DFT results

trigonal Sr3PuRe2N8 (P-3m1, #164) / DFT-r2SCAN / energy above the ground-state hull 0.0 meV per atom / E_coh 5.40 eV/atom / calculated density 7.13 g cm⁻³ / formation energy with SOC -0.979 eV/atom
wurtzite LiBr (P63mc) / DFT-r2SCAN / energy above the ground-state hull 0.0 meV per atom / E_coh 3.20 eV/atom / calculated density 2.88 g cm⁻³ [measured: LiBr (Fm-3m): cohesive energy = 614 kJ/mol, or 3.18 eV per atom (heats of formation); LiBr (NaCl structure, Fm-3m): density = 3.464 g/cm³]